Calculated properties

Calculations on a neutral Si vacancy (site 1 of 3) in Si5C (space group I-4m2) (30-atom cell, Si-rich) with LDA (remark: doubtful: it includes the strain energy of another functional's geometry) yield an E_form of 1.1 eV.
Calculations on a neutral O_i center in Ga3InGeO8 (space group P1, No. 1) (26-atom supercell, referenced to the pure elements) with PBE+D3(BJ) (remark: doubtful: it includes the strain energy of another functional's geometry) yield an E_form of 1.7 eV.